Simulation summary

With LAK, we obtain for ZrPtGa (P-62m) (remark: not checked against measurements; the lattice has imaginary phonons at 295 K in one or more functionals) a Fermi surface area (both spin channels included) of 11.0 Å⁻², a ⟨vF⟩ of 6.14 ×10⁵ m/s and a N(EF) of 0.200 states/(eV atom).
With HSE06, we obtain for Pt3Ge2 (Cmcm) (remark: not checked against measurements; the lattice has imaginary phonons at 295 K in one or more functionals) a Fermi surface area (both spin channels included) of 23.6 Å⁻², a ⟨vF⟩ of 8.89 ×10⁵ m/s and a N(EF) of 0.292 states/(eV atom).